Computed values

We ran r²SCAN+rVV10 on monoclinic MnGeS3 (space group P21/c) and found that its u_rms(S) along a at 298 K is 0.130 Å, its rms displacement u_rms of S along [010] at T = 298 K is 0.157 Å and its root-mean-square displacement of sulfur along the c axis at 298 K is 0.113 Å. We ran r²SCAN+U on MnGaMoO6 (space group P42nm) and found that its root-mean-square displacement of manganese along the c axis at 298 K is 0.049 Å, its 298 K rms displacement ⟨u_⊥c²⟩^(1/2) of manganese atoms is 0.052 Å, its root-mean-square displacement of gallium along the c axis at 298 K is 0.054 Å, its 298 K rms displacement ⟨u_⊥c²⟩^(1/2) of gallium atoms is 0.063 Å, its root-mean-square displacement of molybdenum along the c axis at 298 K is 0.048 Å and its 298 K rms displacement ⟨u_⊥c²⟩^(1/2) of molybdenum atoms is 0.054 Å. We ran r2SCAN on Mo5Ge3C (space group P63/mcm) and found that its root-mean-square displacement of molybdenum along the c axis at 298 K is 0.064 Å, its 298 K rms displacement ⟨u_⊥c²⟩^(1/2) of molybdenum atoms is 0.060 Å, its root-mean-square displacement of germanium along the c axis at 298 K is 0.077 Å, its 298 K rms displacement ⟨u_⊥c²⟩^(1/2) of germanium atoms is 0.058 Å, its root-mean-square displacement of carbon along the c axis at 298 K is 0.062 Å and its 298 K rms displacement ⟨u_⊥c²⟩^(1/2) of carbon atoms is 0.071 Å. When Ba3AlF9 (space group Pnma) is calculated with r2SCAN, the u_rms(Ba) along a at 298 K is 0.094 Å, the rms displacement u_rms of Ba along [010] at T = 298 K is 0.111 Å, the root-mean-square displacement of barium along the c axis at 298 K is 0.096 Å, the u_rms(Al) along a at 298 K is 0.085 Å, the rms displacement u_rms of Al along [010] at T = 298 K is 0.096 Å and the root-mean-square displacement of aluminum along the c axis at 298 K is 0.095 Å. When hexagonal Sm3BeCrS7 (space group P63) is calculated with r2SCAN, the root-mean-square displacement of samarium along the c axis at 298 K is 0.091 Å, the 298 K rms displacement ⟨u_⊥c²⟩^(1/2) of samarium atoms is 0.087 Å, the root-mean-square displacement of beryllium along the c axis at 298 K is 0.089 Å, the 298 K rms displacement ⟨u_⊥c²⟩^(1/2) of beryllium atoms is 0.101 Å, the root-mean-square displacement of chromium along the c axis at 298 K is 0.075 Å and the 298 K rms displacement ⟨u_⊥c²⟩^(1/2) of chromium atoms is 0.076 Å. When low-temperature monoclinic BaBiO3 (space group P21/c) is calculated with r2SCAN, the u_rms(Ba) along a at 298 K is 0.096 Å, the rms displacement u_rms of Ba along [010] at T = 298 K is 0.111 Å, the root-mean-square displacement of barium along the c axis at 298 K is 0.097 Å, the u_rms(Bi) along a at 298 K is 0.069 Å, the rms displacement u_rms of Bi along [010] at T = 298 K is 0.071 Å and the root-mean-square displacement of bismuth along the c axis at 298 K is 0.069 Å. We ran r2SCAN on La3OsO7 (space group Cmcm) and found that its u_rms(O) along a at 298 K is 0.096 Å, its rms displacement u_rms of O along [010] at T = 298 K is 0.109 Å and its root-mean-square displacement of oxygen along the c axis at 298 K is 0.081 Å. We ran r2SCAN on orthorhombic CaRhIn (space group Pnma) and found that its u_rms(In) along a at 298 K is 0.098 Å, its rms displacement u_rms of In along [010] at T = 298 K is 0.096 Å and its root-mean-square displacement of indium along the c axis at 298 K is 0.094 Å. We ran r2SCAN on monoclinic PrB3O6 (space group C2/c) and found that its u_rms(O) along a at 298 K is 0.090 Å, its rms displacement u_rms of O along [010] at T = 298 K is 0.083 Å and its root-mean-square displacement of oxygen along the c axis at 298 K is 0.100 Å. When 6H-Ba3YRu2O9 is calculated with r2SCAN, the root-mean-square displacement of barium along the c axis at 298 K is 0.101 Å, the 298 K rms displacement ⟨u_⊥c²⟩^(1/2) of barium atoms is 0.088 Å, the root-mean-square displacement of yttrium along the c axis at 298 K is 0.059 Å, the 298 K rms displacement ⟨u_⊥c²⟩^(1/2) of yttrium atoms is 0.063 Å, the root-mean-square displacement of ruthenium along the c axis at 298 K is 0.057 Å and the 298 K rms displacement ⟨u_⊥c²⟩^(1/2) of ruthenium atoms is 0.058 Å. When tetragonal PbF4 (space group I4/mmm) is calculated with r²SCAN+rVV10, the root-mean-square displacement of lead along the c axis at 298 K is 0.114 Å, the 298 K rms displacement ⟨u_⊥c²⟩^(1/2) of lead atoms is 0.084 Å, the root-mean-square displacement of fluorine along the c axis at 298 K is 0.150 Å and the 298 K rms displacement ⟨u_⊥c²⟩^(1/2) of fluorine atoms is 0.147 Å. We ran r2SCAN on monoclinic IrSiSe (space group P21/c) and found that its u_rms(Se) along a at 298 K is 0.061 Å, its rms displacement u_rms of Se along [010] at T = 298 K is 0.058 Å and its root-mean-square displacement of selenium along the c axis at 298 K is 0.061 Å.